Calculations on H interstitial near the amorphous La2O3/amorphous SiO2 interface (5.3 Å into the amorphous La2O3 from interface 2, bonded to 1 O at charge +1, bonded to 3 La at charge -1) with TASK (remark: one site in one model; not converged with the cell's size; the same calculation in HSE06 missed its lab check) yield a (+1/-1) charge transition level above the a-La2O3 VBM of 2.87 eV. Calculations on V_O near the a-La2O3/a-HfO2 interface (3.2 Å into the amorphous HfO2 from interface 2, at a site bonded to 3 Hf) with DFT-r2SCAN (remark: one site in one model; the glass itself may hold the carrier; not converged with the cell's size; a lower structure may be missing; the same calculation in HSE06 missed its lab check) yield a (+2/0) charge transition level above the a-La2O3 VBM of 2.74 eV.